Simulation summary

rev-vdW-DF2 run on surface reaction ZrBr4* + SiH3* → ZrBr3* + SiH3Br* on the Si-terminated ZrSi2(021) surface (axes c < a < b) (remark: the saddle is only one stage's, and another may be higher; a lower path, on which other bonds change too, may exist; the barrier may be too low, as DFT didn't follow the whole path; DFT didn't follow the whole path) finished: Zr–Br distance in the transition state, breaking bond = 4.01 Å, TS Br···Si distance (bond formation) = 2.25 Å, imaginary frequency of the transition state (magnitude, rigid slab) = 21 1/cm, net QTAIM charge on the adsorbate in the transition state = -0.09 e, ZPE correction to Ea,fwd = 0.00 eV
HSE06 + a hydrogenic model with r²SCAN's band mass run on wurtzite CdSe [P63mc], lithium interstitial defect (remark: a lower state may be missing; spin-orbit coupling matters here, and is left out; this method missed its lab check) finished: trap level Et − Ev (+/0) = 1.57 eV, trap depth Ec − Et (+/0) = 0.02 eV